First-principles data

r²SCAN+rVV10 run on F-bearing fluorinated hexagonal La2O3(0001), restructured, after each of 1.7 O per nm² was replaced by 2 F, 1.20 nm² slab cell finished: total number of ruptured back bonds in the cell = 0